Computed values

clean TiN(100), reaction [C4H7O2]* + MoO2Cl2 → Cl* + [C4H7O2]MoO2Cl* at a full inhibitor layer of butanoic acid (bound by nPrCOOH → C4H7O2* + ½ H2; 5.6 per nm²), at a gas pressure of 10 Pa, in a 1.78 nm² simulation cell
functional: transition-state theory on optB88-vdW//r2SCAN+rVV10
remark: not checked against measurements; from a constrained structure, not a true saddle; in the adsorbed product the ligand only bridges to the surface; the constraint may raise the top; with estimated vibrations
log kb (base 10, backward reaction, s⁻¹) at 400 °C: 7.8

bare Cu(111), reaction [C2H3O2]* + Ru(PhEt)(Et-chd) → [C2H3O2]Ru(PhEt)* + Et-chd (Ru(PhEt)(Et-chd) = (1-ethyl-1,4-cyclohexadiene)(ethylbenzene)ruthenium) at a full inhibitor layer of acetic acid (bound by AcOH → C2H3O2* + ½ H2; 6.7 per nm²), less one molecule per cell,, 1.48 nm² cell, gas at 10 Pa
functional: transition-state theory on rev-vdW-DF2//r2SCAN+rVV10
remark: not checked against measurements; from a constrained structure, not a true saddle; the products lie above the transition state; with estimated vibrations
kB T² d ln k/dT for the reaction from the adsorbed state at 250 °C: 1.50 eV
log10 of the first-order rate constant for reaction of the adsorbed species, in s⁻¹, at 250 °C: 1.4
log10 of the reactive sticking coefficient at 250 °C: -16.1

amorphous Al2O3 surface with an OH density of 7.2 nm⁻², reaction [C6H6N]* + GaCl3 → Cl* + [C6H6N]GaCl2 at a full inhibitor layer of aniline (bound by aniline + OH* → C6H6N* + H2O; 4.5 per nm²), surface cell area 1.11 nm²
functional: optB88-vdW//r2SCAN+rVV10
remark: not checked against measurements; an unconfirmed saddle; one patch of a glass that a learned potential made; the slab has a lower form
ETS relative to the separated reactants: 1.05 eV
activation energy Ea referenced to the adsorbed state: 1.69 eV

W (110), bare, reaction WF6 → WF5* + F* at a full inhibitor layer of bis(dimethylamino)dimethylsilane (bound by SiMe2(NMe2)2 → SiC4H12N* + C2H6N*; 1.3 per nm²), less one molecule per cell,, surface cell area 1.48 nm²
functional: r2SCAN+rVV10
net Bader charge of the reacting F atom at the TS: -0.74 e